DFT results

compound; space group; functional; Voigt–Reuss–Hill shear modulus [GPa]; VRH Young's modulus [GPa]; ω_max(Γ) of the simulation cell [cm⁻¹]; energy relative to the composition-weighted average of Ca₂ZnN₂ and Sr₂ZnN₂ in their I4/mmm forms [meV per atom]; Poisson's ratio from the Hill-averaged bulk and shear moduli; longitudinal sound speed in the polycrystalline material [km s⁻¹]
SrCaZnN₂; Cmcm, No. 63; DFT (PBEsol); 40.53; 103.7; 674.1; 24.14; 0.279; 5.571